At the HSE06 on r²SCAN geometries level, the recoil ejection of F from the surface of HF-modified H:Si(100)-(2×1) (1.7 added HF/nm², originally one H per dimer atom) (1.18 nm² slab at 0 K, F launched along the outward normal from 0.13 Å below the top atom, 1 bond to substrate Si) (remark: the same calculation in r2SCAN missed its lab check on differences between elements' cohesive energies) shows a frozen-atom removal energy (to take neutral F far away with every atom frozen) of 6.16 eV.